{"compound": "Au2Cu3Pt", "space_group": "Cmmm, no. 65", "method": "r²SCAN", "unscreened plasma frequency [eV]": 6.55, "Fermi velocity vF (rms) [×10⁵ m/s]": 9.05, "resistivity–mean free path product (ρλ) [×10⁻¹⁶ Ω m²]": 10.9, "lowest free-carrier plasma energy [eV]": 6.24, "largest intraband plasma frequency [eV]": 6.88, "product of bulk resistivity and mean free path (ρ0λ) along the optimal axis [×10⁻¹⁶ Ω m²]": 10.7}
{"compound": "Mg5Pd3Zn", "space_group": "P6_3/mcm, no. 193", "method": "r²SCAN", "unscreened plasma frequency [eV]": 5.72, "Fermi velocity vF (rms) [×10⁵ m/s]": 7.28, "resistivity–mean free path product (ρλ) [×10⁻¹⁶ Ω m²]": 12.0, "lowest free-carrier plasma energy [eV]": 5.57, "largest intraband plasma frequency [eV]": 6.02, "product of bulk resistivity and mean free path (ρ0λ) along the optimal axis [×10⁻¹⁶ Ω m²]": 10.8}
{"compound": "InMgZn4", "space_group": "F-43m, no. 216", "method": "r²SCAN", "unscreened plasma frequency [eV]": 8.41, "Fermi velocity vF (rms) [×10⁵ m/s]": 11.8, "resistivity–mean free path product (ρλ) [×10⁻¹⁶ Ω m²]": 8.66}
{"compound": "AuRh2Sn4", "space_group": "R-3m, no. 166", "method": "r²SCAN", "unscreened plasma frequency [eV]": 5.84, "Fermi velocity vF (rms) [×10⁵ m/s]": 8.64, "resistivity–mean free path product (ρλ) [×10⁻¹⁶ Ω m²]": 12.7, "lowest free-carrier plasma energy [eV]": 4.22, "largest intraband plasma frequency [eV]": 6.50, "product of bulk resistivity and mean free path (ρ0λ) along the optimal axis [×10⁻¹⁶ Ω m²]": 10.2}